When rhombohedral Rb$_{2}$Sr(TeO$_{3}$)$_{2}$ in R-3m is calculated with r²SCAN, the energy offset between the first and second valence bands is 0.17 eV.
We ran r2SCAN+rVV10 on PtSe2 in R-3m and found that its energy offset between the first and second valence bands is 0.49 eV.
We ran r2SCAN+rVV10 on tetragonal Cs$_{3}$Mg$_{2}$Br$_{5}$Cl$_{2}$ in I4/mmm and found that its energy offset between the first and second valence bands is 0.00 eV.
We ran r²SCAN on monoclinic potassium thallium tin oxide (K$_{2}$Tl$_{2}$SnO$_{6}$) in C2/m and found that its energy offset between the first and second valence bands is 0.05 eV.
When monoclinic terbium holmium thulium nitride (TbHo$_{2}$TmN$_{4}$) in P2/m is calculated with r²SCAN, the energy offset between the first and second valence bands is 0.00 eV.
We ran r²SCAN on TlBiP2S6 in P21 and found that its energy offset between the first and second valence bands is 0.04 eV.
When monoclinic potassium zirconium fluoride (K$_{2}$ZrF$_{6}$) in C2/c is calculated with r²SCAN, the energy offset between the first and second valence bands is 0.00 eV.
We ran r²SCAN on Sr6Pd5O15 in C2 and found that its energy offset between the first and second valence bands is 0.21 eV.
We ran r2SCAN+rVV10 on K3NaTl2Cl6 in C2/m and found that its energy offset between the first and second valence bands is 0.00 eV.
When triclinic C$_{10}$H$_{9}$FN$_{2}$O$_{4}$ in P-1 is calculated with r2SCAN+rVV10, the energy offset between the first and second valence bands is 0.01 eV.
We ran r2SCAN+rVV10 on rhombohedral rubidium beryllium arsenide (Rb$_{4}$BeAs$_{2}$) in R-3m and found that its energy offset between the first and second valence bands is 0.12 eV.
We ran r2SCAN+rVV10 on Cs2NiAs2 in Cmcm and found that its energy offset between the first and second valence bands is 0.37 eV.